DFT results

Q: What does optB88-vdW give for Nb_Ti in Ti-Ni-Zn-Al compound TiNi2ZnAl4 (I4/mmm) (1 in 4)?
A: The average DOS within approximately ±0.4 eV of the Fermi level is 0.390 states/eV per atom.

Task: estimate the DFT-PBEsol result for the Ti-Rh-In-Ga compound TiRh4In2Ga (P4/mmm).
Answer: mean atomic volume 15.1 Å³ per atom